Computed values

Fm-3m PbSe(110) on Pnma GdAlO3(001)
functional: r2SCAN+rVV10 with HSE06 band edges
remark: 4f levels left out
E_v(PbSe) - E_v(GdAlO3): 2.89 eV
E_c(PbSe) - E_c(GdAlO3): -3.63 eV

Fd-3m ZnGa2O4(100) on Fd-3m MgRh2O4(100)
functional: r2SCAN+rVV10
interface separation energy: 5.07 J/m2
minimum distance across the interface d_min: 1.97 Å
interface dipole barrier: 1.11 eV

Y5Si3 (P6_3/mcm, no. 193)
functional: DFT-r2SCAN
net magnetization: 0.00 μB per atom

single-layer MoSi2N4 supported on Pt (111)
functional: r2SCAN+rVV10 with HSE06 band edges
remark: this method failed a lab check: a barrier's change between two contacts, against spectra
n-type SBH: 1.41 eV
p-type SBH: 0.963 eV